{"compound": "NiAs-type CoSb", "space_group": "P63/mmc", "method": "r²SCAN", "lattice vibrational free energy at 50 K [meV per atom]": 30, "lattice vibrational free energy at 100 K [meV per atom]": 26, "lattice vibrational free energy at 200 K [meV per atom]": 8, "lattice vibrational free energy at 298 K [meV per atom]": -22, "lattice vibrational free energy at 600 K [meV per atom]": -155, "lattice vibrational free energy at 1000 K [meV per atom]": -392}
{"compound": "KInBr3", "space_group": "P-3, No. 147", "method": "r2SCAN+rVV10", "lattice vibrational free energy at 50 K [meV per atom]": 16, "lattice vibrational free energy at 100 K [meV per atom]": 7, "lattice vibrational free energy at 200 K [meV per atom]": -26, "lattice vibrational free energy at 298 K [meV per atom]": -70, "lattice vibrational free energy at 600 K [meV per atom]": -251, "lattice vibrational free energy at 1000 K [meV per atom]": -551}
{"compound": "Ba2SeO5", "space_group": "I4mm, No. 107", "method": "r²SCAN", "lattice vibrational free energy at 50 K [meV per atom]": 59, "lattice vibrational free energy at 100 K [meV per atom]": 56, "lattice vibrational free energy at 200 K [meV per atom]": 41, "lattice vibrational free energy at 298 K [meV per atom]": 19, "lattice vibrational free energy at 600 K [meV per atom]": -88, "lattice vibrational free energy at 1000 K [meV per atom]": -284}
{"compound": "K6Na3AlSb4", "space_group": "P63/mmc, No. 194", "method": "r2SCAN+rVV10", "lattice vibrational free energy at 50 K [meV per atom]": 20, "lattice vibrational free energy at 100 K [meV per atom]": 13, "lattice vibrational free energy at 200 K [meV per atom]": -15, "lattice vibrational free energy at 298 K [meV per atom]": -54, "lattice vibrational free energy at 600 K [meV per atom]": -219, "lattice vibrational free energy at 1000 K [meV per atom]": -498}
{"compound": "NbO2", "space_group": "C2/m", "method": "r²SCAN", "lattice vibrational free energy at 50 K [meV per atom]": 68, "lattice vibrational free energy at 100 K [meV per atom]": 67, "lattice vibrational free energy at 200 K [meV per atom]": 59, "lattice vibrational free energy at 298 K [meV per atom]": 44, "lattice vibrational free energy at 600 K [meV per atom]": -38, "lattice vibrational free energy at 1000 K [meV per atom]": -203}
{"compound": "CuNi3O4", "space_group": "Cmmm, No. 65", "method": "r2SCAN+U", "lattice vibrational free energy at 50 K [meV per atom]": 58, "lattice vibrational free energy at 100 K [meV per atom]": 57, "lattice vibrational free energy at 200 K [meV per atom]": 49, "lattice vibrational free energy at 298 K [meV per atom]": 32, "lattice vibrational free energy at 600 K [meV per atom]": -56, "lattice vibrational free energy at 1000 K [meV per atom]": -230}
{"compound": "MAB phase Mn2AlB2", "method": "r²SCAN", "lattice vibrational free energy at 50 K [meV per atom]": 74, "lattice vibrational free energy at 100 K [meV per atom]": 73, "lattice vibrational free energy at 200 K [meV per atom]": 67, "lattice vibrational free energy at 298 K [meV per atom]": 54, "lattice vibrational free energy at 600 K [meV per atom]": -21, "lattice vibrational free energy at 1000 K [meV per atom]": -174}
{"compound": "RbAuTe", "space_group": "Pmma, No. 51", "method": "r2SCAN+rVV10", "lattice vibrational free energy at 50 K [meV per atom]": 12, "lattice vibrational free energy at 100 K [meV per atom]": 1, "lattice vibrational free energy at 200 K [meV per atom]": -36, "lattice vibrational free energy at 298 K [meV per atom]": -85, "lattice vibrational free energy at 600 K [meV per atom]": -280, "lattice vibrational free energy at 1000 K [meV per atom]": -600}
{"compound": "Cs2BaThS4", "space_group": "P2/m, No. 10", "method": "r2SCAN+rVV10", "lattice vibrational free energy at 50 K [meV per atom]": 24, "lattice vibrational free energy at 100 K [meV per atom]": 17, "lattice vibrational free energy at 200 K [meV per atom]": -8, "lattice vibrational free energy at 298 K [meV per atom]": -45, "lattice vibrational free energy at 600 K [meV per atom]": -203, "lattice vibrational free energy at 1000 K [meV per atom]": -471}
{"compound": "BSeF", "space_group": "R3m, No. 160", "method": "r2SCAN+rVV10", "lattice vibrational free energy at 50 K [meV per atom]": 73, "lattice vibrational free energy at 100 K [meV per atom]": 70, "lattice vibrational free energy at 200 K [meV per atom]": 58, "lattice vibrational free energy at 298 K [meV per atom]": 39, "lattice vibrational free energy at 600 K [meV per atom]": -55, "lattice vibrational free energy at 1000 K [meV per atom]": -234}
{"compound": "Sr4GaTaO8", "space_group": "Cmmm, No. 65", "method": "r²SCAN", "lattice vibrational free energy at 50 K [meV per atom]": 54, "lattice vibrational free energy at 100 K [meV per atom]": 52, "lattice vibrational free energy at 200 K [meV per atom]": 40, "lattice vibrational free energy at 298 K [meV per atom]": 19, "lattice vibrational free energy at 600 K [meV per atom]": -83, "lattice vibrational free energy at 1000 K [meV per atom]": -276}
{"compound": "AuPO4", "space_group": "C2/c, No. 15", "method": "r²SCAN", "lattice vibrational free energy at 50 K [meV per atom]": 90, "lattice vibrational free energy at 100 K [meV per atom]": 88, "lattice vibrational free energy at 200 K [meV per atom]": 79, "lattice vibrational free energy at 298 K [meV per atom]": 64, "lattice vibrational free energy at 600 K [meV per atom]": -14, "lattice vibrational free energy at 1000 K [meV per atom]": -168}
{"compound": "USb", "space_group": "Pm-3m", "method": "r2SCAN+rVV10", "lattice vibrational free energy at 50 K [meV per atom]": 17, "lattice vibrational free energy at 100 K [meV per atom]": 9, "lattice vibrational free energy at 200 K [meV per atom]": -21, "lattice vibrational free energy at 298 K [meV per atom]": -63, "lattice vibrational free energy at 600 K [meV per atom]": -236, "lattice vibrational free energy at 1000 K [meV per atom]": -526}
{"compound": "EuHBr", "space_group": "P4/nmm, No. 129", "method": "r²SCAN", "lattice vibrational free energy at 50 K [meV per atom]": 64, "lattice vibrational free energy at 100 K [meV per atom]": 59, "lattice vibrational free energy at 200 K [meV per atom]": 38, "lattice vibrational free energy at 298 K [meV per atom]": 10, "lattice vibrational free energy at 600 K [meV per atom]": -114, "lattice vibrational free energy at 1000 K [meV per atom]": -332}
{"compound": "SrCaSb", "space_group": "I4/mmm", "method": "r2SCAN+rVV10", "lattice vibrational free energy at 50 K [meV per atom]": 21, "lattice vibrational free energy at 100 K [meV per atom]": 15, "lattice vibrational free energy at 200 K [meV per atom]": -12, "lattice vibrational free energy at 298 K [meV per atom]": -50, "lattice vibrational free energy at 600 K [meV per atom]": -210, "lattice vibrational free energy at 1000 K [meV per atom]": -483}
{"compound": "BaNdInO4", "space_group": "P21/c, No. 14", "method": "r²SCAN", "lattice vibrational free energy at 50 K [meV per atom]": 48, "lattice vibrational free energy at 100 K [meV per atom]": 45, "lattice vibrational free energy at 200 K [meV per atom]": 31, "lattice vibrational free energy at 298 K [meV per atom]": 8, "lattice vibrational free energy at 600 K [meV per atom]": -103, "lattice vibrational free energy at 1000 K [meV per atom]": -308}
{"compound": "CuGaTeS", "space_group": "Cc, No. 9", "method": "r²SCAN", "lattice vibrational free energy at 50 K [meV per atom]": 31, "lattice vibrational free energy at 100 K [meV per atom]": 26, "lattice vibrational free energy at 200 K [meV per atom]": 6, "lattice vibrational free energy at 298 K [meV per atom]": -25, "lattice vibrational free energy at 600 K [meV per atom]": -164, "lattice vibrational free energy at 1000 K [meV per atom]": -406}
{"compound": "Ti2Pt2GaSb", "space_group": "I-42d, No. 122", "method": "r²SCAN", "lattice vibrational free energy at 50 K [meV per atom]": 32, "lattice vibrational free energy at 100 K [meV per atom]": 29, "lattice vibrational free energy at 200 K [meV per atom]": 11, "lattice vibrational free energy at 298 K [meV per atom]": -17, "lattice vibrational free energy at 600 K [meV per atom]": -147, "lattice vibrational free energy at 1000 K [meV per atom]": -378}
{"compound": "NaLuSiO4", "space_group": "Pnma", "method": "r²SCAN", "lattice vibrational free energy at 50 K [meV per atom]": 76, "lattice vibrational free energy at 100 K [meV per atom]": 75, "lattice vibrational free energy at 200 K [meV per atom]": 66, "lattice vibrational free energy at 298 K [meV per atom]": 50, "lattice vibrational free energy at 600 K [meV per atom]": -32, "lattice vibrational free energy at 1000 K [meV per atom]": -194}
{"compound": "K2Si4O9", "space_group": "P63/m, No. 176", "method": "r²SCAN", "lattice vibrational free energy at 50 K [meV per atom]": 91, "lattice vibrational free energy at 100 K [meV per atom]": 90, "lattice vibrational free energy at 200 K [meV per atom]": 83, "lattice vibrational free energy at 298 K [meV per atom]": 69, "lattice vibrational free energy at 600 K [meV per atom]": -3, "lattice vibrational free energy at 1000 K [meV per atom]": -150}
{"compound": "Cs2CuMnCl6", "space_group": "P4/nmm, No. 129", "method": "r2SCAN+U+rVV10", "lattice vibrational free energy at 50 K [meV per atom]": 24, "lattice vibrational free energy at 100 K [meV per atom]": 18, "lattice vibrational free energy at 200 K [meV per atom]": -7, "lattice vibrational free energy at 298 K [meV per atom]": -43, "lattice vibrational free energy at 600 K [meV per atom]": -198, "lattice vibrational free energy at 1000 K [meV per atom]": -463}
{"compound": "Pb5ZrTi4O15", "space_group": "Cmm2, No. 35", "method": "r²SCAN", "lattice vibrational free energy at 50 K [meV per atom]": 56, "lattice vibrational free energy at 100 K [meV per atom]": 53, "lattice vibrational free energy at 200 K [meV per atom]": 39, "lattice vibrational free energy at 298 K [meV per atom]": 17, "lattice vibrational free energy at 600 K [meV per atom]": -88, "lattice vibrational free energy at 1000 K [meV per atom]": -283}
{"compound": "Cs3MnO3", "space_group": "P-1", "method": "r2SCAN+U", "lattice vibrational free energy at 50 K [meV per atom]": 36, "lattice vibrational free energy at 100 K [meV per atom]": 30, "lattice vibrational free energy at 200 K [meV per atom]": 8, "lattice vibrational free energy at 298 K [meV per atom]": -25, "lattice vibrational free energy at 600 K [meV per atom]": -167, "lattice vibrational free energy at 1000 K [meV per atom]": -413}
{"compound": "Li(NH3)B3H8", "space_group": "Cc, No. 9", "method": "r2SCAN+rVV10", "lattice vibrational free energy at 50 K [meV per atom]": 216, "lattice vibrational free energy at 100 K [meV per atom]": 215, "lattice vibrational free energy at 200 K [meV per atom]": 209, "lattice vibrational free energy at 298 K [meV per atom]": 199, "lattice vibrational free energy at 600 K [meV per atom]": 151, "lattice vibrational free energy at 1000 K [meV per atom]": 51}